Computed values

Compound  System  Theory  Remark  Result
reaction H2O2* → 2 OH* on Ir(111) precovered with 2.5 Me-amd per nm²  1.61 nm² cell, Me-amd: N,N'-dimethylacetamidinate  RPBE//rev-vdW-DF2  -  activation energy from the adsorbed reactant 0.36 eV; reverse barrier referenced to the products adsorbed separately 2.36 eV
a-GaZnO (Ga:Zn = 1:5)  Zn atom (bonded to 4 O; 2.45 Å from the defect) at interstitial H (charge -1; as H on metal; nearest metals Zn at 1.6 Å, Zn at 1.7 Å, Zn at 2.4 Å, Zn at 2.4 Å and Zn at 3.0 Å)  r2SCAN meta-GGA  not checked against measurements; a learned potential made the glass; usually not the lowest form at this charge; without the cell's charged background, about 0.2 eV higher per unit of positive charge; with the core hole its sign may differ  ΔEB(Zn 1s, initial state) with respect to the pristine-film Zn average -0.32 eV; initial-state contribution to the Zn 1s binding energy shift, referenced to the same atom with no defect present 0.23 eV